Calculated properties

With rev-vdW-DF2, we obtain for ordered K₀.₂₅Rb₀.₇₅SrAs [I4mm, tetragonal] (remark: doubtful: it includes the strain energy of another functional's geometry) an enthalpy of formation of -0.81 eV per atom.
With r2SCAN, we obtain for ferroelectric lithium niobate (+2.4% shear strain between [0001] and [1-100]) a low-frequency dielectric constant of 34.0. In the lab, unstrained LiNbO3 (R3c) shows a static permittivity of 28 (single crystal, 298 K, component along modulating field).